Calculated properties

alpha-Al2O3 (R-3c), interstitial Cu, μ_tot(q = +3) = 2 μB, μ_tot(q = +2) = 1 μB | HSE06 (remark: such values missed their lab check) | relaxation energy (charge +3, from the geometry of charge +2): 1.19 eV | Huang Rhys factor (charge +3, from the geometry of charge +2): 16 | effective phonon energy (charge +3, along the +3/+2 configuration coordinate): 64 meV | relaxation energy (charge +2, from the geometry of charge +3): 1.29 eV | Huang Rhys factor (charge +2, from the geometry of charge +3): 17 | effective phonon energy (charge +2, along the +3/+2 configuration coordinate): 66 meV
4H-SiC, pair made of Mg on the Si site and Si on the C site, on the quasi-cubic site of C and the quasi-cubic site of Si, net spin 1 μB at charge -1 and 0 μB at charge -2 | HISS (remark: the pair isn't bound at some charges; such values missed their lab check) | relaxation energy (charge -1, from the geometry of charge -2): 0.37 eV | Huang Rhys factor (charge -1, from the geometry of charge -2): 5.5 | effective phonon energy (charge -1, along the -1/-2 configuration coordinate): 58 meV | relaxation energy (charge -2, from the geometry of charge -1): 0.37 eV | Huang Rhys factor (charge -2, from the geometry of charge -1): 5.4 | effective phonon energy (charge -2, along the -1/-2 configuration coordinate): 60 meV
cubic BAs (F-43m), vacancy of As, net spin 1 μB at charge 0 and 0 μB at charge -1 | DD-r2SCAN (remark: the same atoms are lower as another defect; the spin is unsure; may be a broken-symmetry spin state; such values missed their lab check) | relaxation energy (charge 0, from the geometry of charge -1): 0.06 eV | Huang Rhys factor (charge 0, from the geometry of charge -1): 2.2 | effective phonon energy (charge 0, along the 0/-1 configuration coordinate): 28 meV | relaxation energy (charge -1, from the geometry of charge 0): 0.06 eV | Huang Rhys factor (charge -1, from the geometry of charge 0): 2.2 | effective phonon energy (charge -1, along the 0/-1 configuration coordinate): 28 meV
zinc-blende ZnSe (F-43m), Ti on the Zn site, μ_tot(q = +2) = 0 μB, μ_tot(q = +1) = 1 μB | HSE06 (remark: such values missed their lab check) | relaxation energy (charge +2, from the geometry of charge +1): 0.39 eV | Huang Rhys factor (charge +2, from the geometry of charge +1): 16 | effective phonon energy (charge +2, along the +2/+1 configuration coordinate): 22 meV | relaxation energy (charge +1, from the geometry of charge +2): 0.41 eV | Huang Rhys factor (charge +1, from the geometry of charge +2): 17 | effective phonon energy (charge +1, along the +2/+1 configuration coordinate): 23 meV